BLYP gives the (10-10) surface of NiAs-type CrSe (9.8 Å film) (remark: not the ground state; doubtful: it includes the strain energy of another functional's geometry) a surface formation energy of 0.25 J/m2.
PBEsol+D3(BJ) gives the (0001) surface of corundum-type In2O3 in R-3c (7.3 Å film) (remark: doubtful: it includes the strain energy of another functional's geometry) a surface formation energy of 1.44 J/m2.
GGA-PBE gives the (001) surface of baddeleyite (ZrO2) (8.0 Å film) a surface formation energy of 1.13 J/m2. When ZrO2 (monoclinic, P21/c) is measured, the mean surface energy is 1.9 J/m² (surface enthalpy, derived from experimental data).
SevenNet-l3i5 (machine-learned potential) gives the (111) surface of CaF2 in Fm-3m (15.7 Å film) a surface formation energy of 0.38 J/m2. Measurements on it find a surface energy of 0.45 J/m² (single crystal, (111) face, low temperature, cleavage).